First-principles data

| Formula | Case | Theory | Remark | Result |
|---|---|---|---|---|
| gaseous CF2CO | 10 Pa mixed with 100 Pa of N2 | unimolecular rate theory on ωB97M(2)//PBE0-D3(BJ) | the same calculation in ωB97M-V missed its lab check on main-group rates; faster routes may be missing | log10 of an upper bound on the total one-step unimolecular decomposition rate in s⁻¹ at 100 °C 7.0; log10 of an upper bound on the total one-step unimolecular decomposition rate in s⁻¹ at 200 °C 6.9; log10 of an upper bound on the total one-step unimolecular decomposition rate in s⁻¹ at 300 °C 6.9; log10 of an upper bound on the total one-step unimolecular decomposition rate in s⁻¹ at 400 °C 6.8 |
| gaseous CH3CH2NHCH3 | 10 Pa mixed with 100 Pa of N2 | unimolecular rate theory on CCSD(T)//PBE0-D3(BJ) | the same calculation in ωB97M-V missed its lab check on main-group rates | log10 of an upper bound on the total one-step unimolecular decomposition rate in s⁻¹ at 100 °C -25.9; log10 of an upper bound on the total one-step unimolecular decomposition rate in s⁻¹ at 200 °C -17.5; log10 of an upper bound on the total one-step unimolecular decomposition rate in s⁻¹ at 300 °C -11.6; log10 of an upper bound on the total one-step unimolecular decomposition rate in s⁻¹ at 400 °C -7.1; T(k_tot,upper = 0.01 s⁻¹) for one-step unimolecular decomposition 565 °C |
| gaseous Cu(P(CH3)3)(acac) | 10 Pa in 100 Pa of N2, acac: acetylacetonate | unimolecular rate theory on CCSD(T)//PBE0-D3(BJ) | the same calculation in ωB97M-V missed its lab check on main-group rates | log10 of an upper bound on the total one-step unimolecular decomposition rate in s⁻¹ at 100 °C -6.8; log10 of an upper bound on the total one-step unimolecular decomposition rate in s⁻¹ at 200 °C -1.6; log10 of an upper bound on the total one-step unimolecular decomposition rate in s⁻¹ at 300 °C 1.8; log10 of an upper bound on the total one-step unimolecular decomposition rate in s⁻¹ at 400 °C 4.1; T(k_tot,upper = 0.01 s⁻¹) for one-step unimolecular decomposition 190 °C |
| gaseous SiBr2 | 10 Pa mixed with 100 Pa of N2 | unimolecular rate theory on CCSD(T)//PBE0-D3(BJ) | the same calculation in ωB97M-V missed its lab check on main-group rates | log10 of an upper bound on the total one-step unimolecular decomposition rate in s⁻¹ at 100 °C -39.2; log10 of an upper bound on the total one-step unimolecular decomposition rate in s⁻¹ at 200 °C -28.9; log10 of an upper bound on the total one-step unimolecular decomposition rate in s⁻¹ at 300 °C -22.2; log10 of an upper bound on the total one-step unimolecular decomposition rate in s⁻¹ at 400 °C -17.6 |